compound, space group, method, remark, largest atomic moment [μB], magnetisation [T], size of the spin polarisation at Fermi level [%], lead of parallel spins over the best other order [meV per magnetic atom]
EuNb3S6, P6322, r²SCAN, -, 6.65, 0.00, 0.0, -7
UMoB4, #65, PBEsol, the magnetic order is undecided, 0.15, 0.04, 3, 0.0
MoCl4, #10, r2SCAN+rVV10, -, 1.37, 0.19, 100, 9
YSc5Al2, #38, PBE, -, 0.16, 0.08, 18, 1